With GW (G₀W₀@HSE06), we obtain for BaBO3 (space group P1) (at 1.5 GPa) a calculated bandgap energy of 6.14 eV. Calculations on BeCd4S5 (space group I-4) (at 2 GPa) with optB88-vdW yield a calculated bandgap energy of 1.49 eV. With HSEsol, we obtain for Sc₂AlN₃ (space group P3̄m1) (-1.5% (0001) biaxial strain) a calculated bandgap energy of 1.32 eV. With PBEsol+DMFT, we obtain for MnCo2Al3 (space group P4/mmm) a calculated bandgap energy of 0.00 eV. Calculations on K3NbO4 (space group Imm2) (on the lattice of Tl3NbO4) with DFT-PBEsol yield a calculated bandgap energy of 2.98 eV. Calculations on Nb₂Cu (space group P2₁/m) with optB86b-vdW yield a calculated bandgap energy of 0.00 eV. Calculations on Ba₂Ag₅LaSe₅S (space group Cm) (-1% (010) biaxial strain) with DFT-PBEsol yield a calculated bandgap energy of 1.11 eV. With r²SCAN+rVV10, we obtain for MgNi₂Al (space group P4/mmm) (+2.25% strain along [110], no Poisson relaxation) a calculated bandgap energy of 0.00 eV.